We ran PET-OMat-S (machine-learned potential) on BaYCu2Ge2 in P-3m1 and found that its lowest optical phonon at the zone centre (negative if imaginary) is 65.11 cm⁻¹.

When WVS2Se2 in P-6m2 is calculated with rVV10 (remark: without LO-TO splitting), the highest zone-center phonon frequency is 385 cm-1.

When NbSn3S7Se in R3m is calculated with DFT (r2SCAN), the computed band gap is 0.0 eV.

We ran hybrid DFT (HSE06) on SrFe2O4 in Imma and found that its density is 4.916 g/cm³, its lattice constant a is 6.286 Å, its lattice constant b is 6.371 Å and its mean distance from the Sr site to its 6 nearest neighbours is 2.371 Å.

When AgSeO2F in P2_1/m is calculated with mBJ, the computed band gap is 2.5 eV.

When TlPbGeO3F in P-6m2 (at 5 GPa) is calculated with PET-OMAD-S (machine-learned potential), the volume is 18 Å³/atom.

When ordered Mg0.2Cd0.8Se0.4Te0.6 in R3m is calculated with MACE-MPA-0 (machine-learned potential), the elastic constant C44 is 10.43 GPa, the Poisson's ratio (Hill average) is 0.344, the longitudinal speed of sound in a polycrystal is 3.254 km/s, the transverse speed of sound in a polycrystal is 1.588 km/s and the elastic Debye temperature is 164.4 K.

We ran DFT (LDA) on Li4TiS4 in I-42m and found that its mean electron effective mass is 0.93 m_e.